{"formula": "GaIn₄P₂As₃", "sg": "R3m", "case": "(11-20) surface, 6.3 Å film", "xc": "PBE+D3", "electron affinity [eV]": 4.6}